Computed values

hybrid DFT (HSE06) run on MnB2 (space group P6/mmm), Br substituting for B, 1 in 16 finished: M_tot per cell = 0.093 μB, maximum local spin moment = 3.789 μB